DFT results

NiAs-type MgPo by derived from AMSET without the carriers' screening of phonons (r2SCAN's bands fitted to HSE06's, with spin-orbit coupling), and from the phonons' Boltzmann equation (r2SCAN+rVV10) → maximum n-type thermoelectric figure of merit at 900 K (κL scaled from 300 K) 0.81
Ti3SnO8 (#10) by B3LYP → E_form -2.85 eV per atom
Rb3P6N11 (#100) by DFT (PBEsol) → magnetic moment 0.00 μB/atom
V2Te3I4 (P-3m1) by Meep, on r2SCAN+D4 with the gap of HSE06 → ER of the wire-grid polarizer (WGP) at 193 nm 18.3 dB, wire grid polarizer transmission (193 nm) 30 %
CoPt8 (#139) by r2SCAN meta-GGA → largest atomic magnetic moment 2.35 μ_B, saturation magnetisation μ_0M_s 0.37 T, modulus of the electron spin polarization P(EF) 16 %, E(lowest non-FM order) − E(FM) 18 meV per magnetic atom
MgNiO2 (P4/mmm), temperature: 300, grain: 20 by Boltzmann equation in PET-OMat, on a structure that the potential relaxed and DFT didn't → directionally averaged lattice contribution to the thermal conductivity at room temperature (MLFF + BTE) 31.95 W/m·K, largest eigenvalue of the κl tensor at room temperature (MLIP + BTE) 32.85 W/m·K, lowest principal lattice thermal conductivity (LTC) at room temperature from a phonon BTE calculation with a machine learning potential (MLP) 30.16 W/m·K, ratio of largest to smallest principal lattice thermal conductivity at room temperature from the phonon Boltzmann equation with a machine-learnt potential 1.09, average isotopically pure lattice thermal conductivity at room temperature (BTE, machine-learning potential) 33.16 W/m·K, MLIP-predicted mean relative line width of the phonon modes at room temperature from the Peierls-Boltzmann equation 1.57 %
Sc2MgB6 (#55) by r2SCAN meta-GGA → crystal density 3.32 g/cm^3, energy above the convex hull of competing phases 62 meV per atom, cohesive energy per atom 5.82 eV per atom, Fermi-level density of states 0.19 per eV per atom
NiZr(BO3)2 (#148), (0001) surface by r2SCAN+U → surface energy σ 1.03 J/m^2